Calculated properties

When the (11-20) surface of Co2Al (P-3m1) (5.9 Å film) is calculated with PET-OMat-S (machine-learned potential), the surface formation energy is 2.1 J/m^2. When L12 AlZr₃(111) (slab thickness = 7.6 Å) is calculated with DFT (LDA) (remark: doubtful: it includes the strain energy of another functional's geometry), the surface formation energy is 1.9 J/m^2. We ran MEAM (force field) on L10 CuNi(110) (P4/mmm) (slab thickness = 10.3 Å) and found that its surface formation energy is 1.6 J/m^2. We ran AM05 on the (110) surface of RuO2 (Pa-3) (5.1 Å film) (remark: doubtful: it includes the strain energy of another functional's geometry) and found that its surface formation energy is 2.0 J/m^2. When PdTiSi₂(010) (Pmc2₁) (slab thickness = 4.8 Å) is calculated with DFT-PBEsol, the surface formation energy is 1.4 J/m^2. When w-aluminum nitride(10-10) (slab thickness = 8.0 Å) is calculated with PET-OMat-S (machine-learned potential), the surface formation energy is 2.1 J/m^2. We ran RPBE on InLuO₃(10-11) (R-3) (slab thickness = 9.2 Å) and found that its surface formation energy is 1.5 J/m^2. We ran PW91 on rock salt zirconium nitride(001) (slab thickness = 13.7 Å) (remark: doubtful: it includes the strain energy of another functional's geometry) and found that its surface formation energy is 1.4 J/m^2. When Zn₂MgO₃(010) (Imm2) (slab thickness = 9.7 Å) is calculated with rigid-ion Morse (force field), the surface formation energy is 1.3 J/m^2. When VNbO₅(010) (Cm) (slab thickness = 9.3 Å) is calculated with DFT-r2SCAN, the surface formation energy is 0.7 J/m^2. We ran MACE-MPA-0 (machine-learned potential) on ordered Hf₀.₅Zr₀.₅C(110) (P4/mmm) (slab thickness = 7.0 Å) and found that its surface formation energy is 2.0 J/m^2. When SnNiCoSi(110) (P4mm) (slab thickness = 4.5 Å) is calculated with DFT-PBE, the surface formation energy is 0.8 J/m^2. We ran EAM (force field) on NiPtFe₂(110) (Pmmm) (slab thickness = 4.2 Å) and found that its surface formation energy is 2.1 J/m^2. We ran DFT-r2SCAN on PtRu(11-20) (P-6m2) (slab thickness = 8.2 Å) and found that its surface formation energy is 2.5 J/m^2. When the (110) surface of Ni2CuZn3 (P4/mmm) (3.8 Å film) is calculated with MACE-MPA-0 (machine-learned potential), the surface formation energy is 1.3 J/m^2. We ran MACE-MPA-0 (machine-learned potential) on the (110) surface of IrNiGeSi (Pmm2) (6.8 Å film) and found that its surface formation energy is 0.8 J/m^2. We ran DFT-PBEsol on CoScTe(110) (F-43m) (slab thickness = 4.2 Å) and found that its surface formation energy is 1.3 J/m^2. When CdAuMg₂(110) (Fm-3m) (slab thickness = 7.1 Å) is calculated with RPBE (remark: doubtful: it includes the strain energy of another functional's geometry), the surface formation energy is 0.4 J/m^2. When Cu₅W(10-10) (P6₃22) (slab thickness = 7.8 Å) is calculated with EAM (force field), the surface formation energy is 2.1 J/m^2. When CrMo₃N₄(11-20) (P-6m2) (slab thickness = 4.2 Å) is calculated with DFT-r2SCAN (remark: doubtful), the surface formation energy is 2.5 J/m^2. We ran PBE+D3(BJ) on hexagonal sodium phosphide(0001) (slab thickness = 17.7 Å) (remark: doubtful: it includes the strain energy of another functional's geometry) and found that its surface formation energy is 0.5 J/m^2. We ran DFT-PBE on the (100) surface of BaCdSbF (P4/nmm) (7.0 Å film) and found that its surface formation energy is 0.5 J/m^2. We ran DFT-r2SCAN on the (11-20) surface of LiCuClBr (P3m1) (3.9 Å film) and found that its surface formation energy is 0.1 J/m^2. We ran DFT-PBE on bronze-phase titanium dioxide(001) (slab thickness = 19.0 Å) and found that its surface formation energy is 0.4 J/m^2. When TiO2 (rutile, P42/mnm) is measured, the mean surface energy is 2.2 J/m² (anhydrous surface). When the (010) surface of ZrTiSi4 (Amm2) (3.6 Å film) is calculated with DFT (LDA) (remark: doubtful: it includes the strain energy of another functional's geometry), the surface formation energy is 2.3 J/m^2. We ran DFT-PBEsol on HfScSi(10-10) (P6₃/mmc) (slab thickness = 12.1 Å) and found that its surface formation energy is 1.8 J/m^2. We ran EAM (force field) on Ni₂Pt(10-11) (P-3m1) (slab thickness = 6.4 Å) and found that its surface formation energy is 2.4 J/m^2. We ran DFT-PBEsol on Fe₄Cr₃(100) (C2/m) (slab thickness = 4.1 Å) (remark: doubtful) and found that its surface formation energy is 3.7 J/m^2. We ran PET-OMat-S (machine-learned potential) on alpha-germanium telluride(11-20) (slab thickness = 8.4 Å) and found that its surface formation energy is 0.2 J/m^2. When ordered Cd₀.₆Hg₀.₄Te(100) (I-4m2) (slab thickness = 6.9 Å) is calculated with PET-MAD-S 1.6 (machine-learned potential), the surface formation energy is 0.3 J/m^2. When the (11-20) surface of GaAlO3 (R3m) (6.2 Å film) is calculated with DFT-PBEsol, the surface formation energy is 1.5 J/m^2. When CoRh(10-10) (P6₃/mmc) (slab thickness = 4.5 Å) is calculated with DFT-PBEsol, the surface formation energy is 2.4 J/m^2.